amorphous SiO2 with 4.1 OH/nm², tetraisopropoxohafnium adsorbed, 1.45 nm² cell; transition-state theory on rev-vdW-DF2//r²SCAN+rVV10 (remark: not checked against measurements; one patch of a glass that a learned potential made; the slab has a lower form); Arrhenius activation energy E_a,des for desorption of the intact molecule, T = 250 °C: 1.44 eV; log10 of the molecular desorption rate constant in s⁻¹ at 150 °C: 4.1; log10 of the molecular desorption rate constant in s⁻¹ at 250 °C: 7.4; log10 of the molecular desorption rate constant in s⁻¹ at 350 °C: 9.6; log10 of the molecular desorption rate constant in s⁻¹ at 450 °C: 11.2
amorphous Si3N4 with surface densities of 4.3 NH2 and 4.3 NH per nm², MoO2Cl2 adsorbed on a full inhibitor layer of 1,2,4-triazole (bound by triazole + NH2* → C2H2N3* + NH3; 3.4 per nm²), less one molecule per cell,, 1.16 nm² cell; transition-state theory on rev-vdW-DF2//r²SCAN+rVV10 (remark: not checked against measurements; one patch of a glass that a learned potential made; the slab has a lower form; with estimated vibrations); Arrhenius activation energy E_a,des for desorption of the intact molecule, T = 400 °C: 1.26 eV; log10 of the molecular desorption rate constant in s⁻¹ at 250 °C: 6.0; log10 of the molecular desorption rate constant in s⁻¹ at 400 °C: 8.7; log10 of the molecular desorption rate constant in s⁻¹ at 550 °C: 10.4
bare W(110), bis(cyclopentadienyl)dihydridomolybdenum adsorbed on a full inhibitor layer of (dimethylamino)trimethylsilane (bound by SiMe3(NMe2) → SiC5H14N* + ½ H2; 2.0 per nm²), 1.48 nm² cell; transition-state theory on rev-vdW-DF2//r²SCAN+rVV10 (remark: not checked against measurements; with estimated vibrations); Arrhenius activation energy E_a,des for desorption of the intact molecule, T = 250 °C: 0.45 eV; log10 of the molecular desorption rate constant in s⁻¹ at 150 °C: 11.6; log10 of the molecular desorption rate constant in s⁻¹ at 250 °C: 12.7
Cu(111) (clean surface), tetrakis(dimethylamido)molybdenum adsorbed, 0.88 nm² cell; transition-state theory on r²SCAN+rVV10 (remark: crowded by its periodic images); Arrhenius activation energy E_a,des for desorption of the intact molecule, T = 250 °C: 1.76 eV; log10(ν_des / s⁻¹) for desorption of the intact molecule at 250 °C: 21.6; log10 of the molecular desorption rate constant in s⁻¹ at 150 °C: 0.6; log10 of the molecular desorption rate constant in s⁻¹ at 250 °C: 4.7; log10 of the molecular desorption rate constant in s⁻¹ at 350 °C: 7.4; log10 of the molecular desorption rate constant in s⁻¹ at 450 °C: 9.3
Mo(110) (clean surface), HfCl4 adsorbed, 1.12 nm² cell; transition-state theory on optB88-vdW//r²SCAN+rVV10 (remark: not checked against measurements); Arrhenius activation energy E_a,des for desorption of the intact molecule, T = 250 °C: 2.71 eV; log10 of the molecular desorption rate constant in s⁻¹ at 150 °C: -15.2; log10 of the molecular desorption rate constant in s⁻¹ at 250 °C: -9.0; log10 of the molecular desorption rate constant in s⁻¹ at 350 °C: -4.9; log10 of the molecular desorption rate constant in s⁻¹ at 450 °C: -1.9
disordered RuO2 layer on Ru(0001), with 3.8 OH per nm² (a model of ruthenium's native oxide), tricarbonyl(trimethylenemethane)ruthenium adsorbed, 1.57 nm² cell; transition-state theory on r²SCAN+rVV10 (remark: not checked against measurements; includes a change of the surface's moments; one patch of a glass that a learned potential made; the adsorbed molecule has a nearly broken bond); Arrhenius activation energy E_a,des for desorption of the intact molecule, T = 250 °C: 1.05 eV; log10(ν_des / s⁻¹) for desorption of the intact molecule at 250 °C: 19.6; log10 of the molecular desorption rate constant in s⁻¹ at 150 °C: 7.1; log10 of the molecular desorption rate constant in s⁻¹ at 250 °C: 9.5; log10 of the molecular desorption rate constant in s⁻¹ at 350 °C: 11.1; log10 of the molecular desorption rate constant in s⁻¹ at 450 °C: 12.2
amorphous Al2O3 with 7.2 OH/nm², Mo(CO)6 adsorbed on a full inhibitor layer of hexafluoroacetylacetone (enol) (bound by Hhfac + OH* → C5HO2F6* + H2O; 2.7 per nm²), less one molecule per cell,, 1.11 nm² cell; transition-state theory on r²SCAN+rVV10 (remark: not checked against measurements; one patch of a glass that a learned potential made; the slab has a lower form; with estimated vibrations); Arrhenius activation energy E_a,des for desorption of the intact molecule, T = 250 °C: 0.50 eV; log10(ν_des / s⁻¹) for desorption of the intact molecule at 250 °C: 16.4; log10 of the molecular desorption rate constant in s⁻¹ at 150 °C: 10.5; log10 of the molecular desorption rate constant in s⁻¹ at 250 °C: 11.6; log10 of the molecular desorption rate constant in s⁻¹ at 350 °C: 12.4
Ru(0001) (clean surface), TaCl5 adsorbed on a full inhibitor layer of aniline (bound by aniline → C6H6N* + ½ H2; 1.9 per nm²), 1.57 nm² cell; transition-state theory on r²SCAN+rVV10 (remark: not checked against measurements; the inhibitors move aside, over an unknown barrier; with estimated vibrations); Arrhenius activation energy E_a,des for desorption of the intact molecule, T = 400 °C: 2.60 eV; log10(ν_des / s⁻¹) for desorption of the intact molecule at 400 °C: 18.0; log10 of the molecular desorption rate constant in s⁻¹ at 250 °C: -7.1; log10 of the molecular desorption rate constant in s⁻¹ at 400 °C: -1.5; log10 of the molecular desorption rate constant in s⁻¹ at 550 °C: 2.1
clean TiN(100), tetrakis(dimethylamido)hafnium adsorbed on a full inhibitor layer of acetylacetone (enol) (bound by Hacac → C5H7O2* + ½ H2; 3.4 per nm²), less one molecule per cell,, 1.78 nm² cell; transition-state theory on optB88-vdW//r²SCAN+rVV10 (remark: not checked against measurements; with estimated vibrations); Arrhenius activation energy E_a,des for desorption of the intact molecule, T = 250 °C: 0.80 eV; log10 of the molecular desorption rate constant in s⁻¹ at 150 °C: 9.5; log10 of the molecular desorption rate constant in s⁻¹ at 250 °C: 11.4; log10 of the molecular desorption rate constant in s⁻¹ at 350 °C: 12.6
amorphous HfO2 with 6.7 OH per nm², aniline adsorbed, 1.19 nm² cell; transition-state theory on optB88-vdW//r²SCAN+rVV10 (remark: not checked against measurements; one patch of a glass that a learned potential made); Arrhenius activation energy E_a,des for desorption of the intact molecule, T = 250 °C: 1.30 eV; log10 of the molecular desorption rate constant in s⁻¹ at 150 °C: 2.8; log10 of the molecular desorption rate constant in s⁻¹ at 250 °C: 5.8; log10 of the molecular desorption rate constant in s⁻¹ at 350 °C: 7.8; log10 of the molecular desorption rate constant in s⁻¹ at 450 °C: 9.2
OH-covered wurtzite CoO(0001) (5.7 bridging OH/nm²) as a model for the native oxide on Co, tricarbonyl(2,3-dimethylbutadiene)ruthenium adsorbed, 1.40 nm² cell; transition-state theory on HSE06-D3(BJ)//r²SCAN+rVV10 (remark: not checked against measurements); Arrhenius activation energy E_a,des for desorption of the intact molecule, T = 250 °C: 0.68 eV; log10 of the molecular desorption rate constant in s⁻¹ at 150 °C: 9.7; log10 of the molecular desorption rate constant in s⁻¹ at 250 °C: 11.3; log10 of the molecular desorption rate constant in s⁻¹ at 350 °C: 12.3; log10 of the molecular desorption rate constant in s⁻¹ at 450 °C: 13.1
amorphous TiO2 with 4.1 OH/nm², (cyclopentadienyl)tris(dimethylamido)hafnium adsorbed, 1.46 nm² cell; transition-state theory on r²SCAN+rVV10 (remark: not checked against measurements; one patch of a glass that a learned potential made; the adsorbed molecule has a nearly broken bond); Arrhenius activation energy E_a,des for desorption of the intact molecule, T = 250 °C: 1.71 eV; log10(ν_des / s⁻¹) for desorption of the intact molecule at 250 °C: 22.1; log10 of the molecular desorption rate constant in s⁻¹ at 150 °C: 1.7; log10 of the molecular desorption rate constant in s⁻¹ at 250 °C: 5.6; log10 of the molecular desorption rate constant in s⁻¹ at 350 °C: 8.2; log10 of the molecular desorption rate constant in s⁻¹ at 450 °C: 10.1
amorphous Ta2O5 with 4.7 OH/nm², H2 adsorbed on a full inhibitor layer of butylphosphonic acid (bound by BuPO3H2 + OH* → PC4H10O3* + H2O; 4.7 per nm²), 1.27 nm² cell; transition-state theory on HSE06-D3(BJ)//r²SCAN+rVV10 (remark: r2SCAN+rVV10 missed its lab check on layers' densities and losses; one patch of a glass that a learned potential made; the reference surface relaxed to a lower form; the slab has a lower form); Arrhenius activation energy E_a,des for desorption of the intact molecule, T = 250 °C: 0.07 eV; log10 of the molecular desorption rate constant in s⁻¹ at 150 °C: 12.5; log10 of the molecular desorption rate constant in s⁻¹ at 250 °C: 12.7; log10 of the molecular desorption rate constant in s⁻¹ at 350 °C: 12.8; log10 of the molecular desorption rate constant in s⁻¹ at 450 °C: 12.9
amorphous MoO3 slab with a surface OH density of 4.1 per nm², modeling the native oxide on molybdenum, tetrakis(dimethylamido)hafnium adsorbed on a full inhibitor layer of aniline (bound by aniline + OH* → C6H6N* + H2O; 2.7 per nm²), 1.46 nm² cell; transition-state theory on optB88-vdW//r²SCAN+rVV10 (remark: not checked against measurements; one patch of a glass that a learned potential made; with estimated vibrations); Arrhenius activation energy E_a,des for desorption of the intact molecule, T = 250 °C: 1.90 eV; log10 of the molecular desorption rate constant in s⁻¹ at 150 °C: -2.2; log10 of the molecular desorption rate constant in s⁻¹ at 250 °C: 2.1; log10 of the molecular desorption rate constant in s⁻¹ at 350 °C: 5.1
hydroxylated monoclinic ZrO2(-111) with 4.5 bridging OH nm⁻², (dimethylamino)trimethylsilane adsorbed, 1.33 nm² cell; transition-state theory on r²SCAN+rVV10 (remark: not checked against measurements; includes a rearrangement of the surface); Arrhenius activation energy E_a,des for desorption of the intact molecule, T = 250 °C: 0.99 eV; log10(ν_des / s⁻¹) for desorption of the intact molecule at 250 °C: 19.0; log10 of the molecular desorption rate constant in s⁻¹ at 150 °C: 7.2; log10 of the molecular desorption rate constant in s⁻¹ at 250 °C: 9.5; log10 of the molecular desorption rate constant in s⁻¹ at 350 °C: 11.0; log10 of the molecular desorption rate constant in s⁻¹ at 450 °C: 12.1
Cu2O(100) with 5.6 bridging OH per nm² (a model of copper's native oxide), HfCl4 adsorbed on a full inhibitor layer of ethanol (bound by EtOH + OH* → C2H5O* + H2O; 5.6 per nm²), less one molecule per cell,, 1.43 nm² cell; transition-state theory on HSE06-D3(BJ)//r²SCAN+rVV10 (remark: not checked against measurements; with estimated vibrations); Arrhenius activation energy E_a,des for desorption of the intact molecule, T = 250 °C: 1.10 eV; log10 of the molecular desorption rate constant in s⁻¹ at 150 °C: 4.3; log10 of the molecular desorption rate constant in s⁻¹ at 250 °C: 6.8; log10 of the molecular desorption rate constant in s⁻¹ at 350 °C: 8.5
bare NiSi(010) surface, indexed in Pnma with b as the shortest axis, HfCl4 adsorbed on a full inhibitor layer of butanethiol (bound by BuSH → C4H9S* + H*; 4.4 per nm²), less one molecule per cell,, 1.13 nm² cell; transition-state theory on rev-vdW-DF2//r²SCAN+rVV10 (remark: not checked against measurements; the reference layer relaxed to a lower form; the slab has a lower form; with estimated vibrations); Arrhenius activation energy E_a,des for desorption of the intact molecule, T = 250 °C: 1.08 eV; log10 of the molecular desorption rate constant in s⁻¹ at 150 °C: 5.1; log10 of the molecular desorption rate constant in s⁻¹ at 250 °C: 7.6; log10 of the molecular desorption rate constant in s⁻¹ at 350 °C: 9.3